DFT results

beta-Si3N4 in P63/m, vacancy of N next to a vacancy of Si, charge +1, spin 1, on the N site with 3 Si at a mean 1.73 Å, about C1 symmetry, nucleus: N with 2 Si at 1.64 Å, 3.09 Å from the atom with the most spin by DD-PBE0 on HSE06 geometries → isotropic ¹⁴N hfcc 12.2 MHz, ¹⁴N dipolar HFCC A_dip (A∥ = A_iso + 2A_dip) 2.41 MHz, ¹⁴N nuclear quadrupole coupling constant -1.02 MHz, spin density integrated over the atom's Voronoi cell 0.118 electrons
alpha-GaN, F at an interstitial site, charge 0, spin 1/2, about Cs symmetry, nucleus: N with 3 Ga at 1.88 to 1.95 Å and 1 F at 2.14 Å, with the most spin by r2SCAN on HSE06 geometries (remark: this charge is never the stable one; in a test radical the isotropic part was over 25% off the all-electron value) → isotropic ¹⁴N hfcc 58.1 MHz, ¹⁴N dipolar HFCC A_dip (A∥ = A_iso + 2A_dip) 38.8 MHz
wurtzite AlN in P63mc, P on Al's site, charge -1, spin 1/2, about Cs symmetry, nucleus: N with 4 Al at 1.88 to 1.91 Å, 3.29 Å from the atom with the most spin, mean of 2 alike by PBEsol on HSE06 geometries (remark: this charge is never the stable one) → isotropic ¹⁴N hfcc 3.87 MHz, ¹⁴N dipolar HFCC A_dip (A∥ = A_iso + 2A_dip) 0.64 MHz, ¹⁴N nuclear quadrupole coupling constant -0.15 MHz, spin density integrated over the atom's Voronoi cell 0.017 electrons
sinoite (Si₂N₂O), O-on-N antisite defect next to a N vacancy, charge -1, spin 1/2, about C1 symmetry, nucleus: N with 3 Si at 1.69 to 1.88 Å, 1.88 Å from the atom with the most spin by r2SCAN on HSE06 geometries (remark: in a test radical the isotropic part was over 25% off the all-electron value) → isotropic ¹⁴N hfcc 64.0 MHz, ¹⁴N dipolar HFCC A_dip (A∥ = A_iso + 2A_dip) 2.65 MHz